According to r2SCAN meta-GGA, D1a MoNi4 has a heat of formation of -0.04 eV/atom.